Computed values

formula; space group; case; theory; density of states within about 0.4 eV of the Fermi level [states/eV per atom]; energy relative to the unstrained cell [meV/atom]; mean in-plane stress, positive in tension [GPa]
Ni5Al6; Immm; +2% biaxial strain in the (001) plane, other dimensions held; DFT (r2SCAN); 0.397; 11.22; 6.974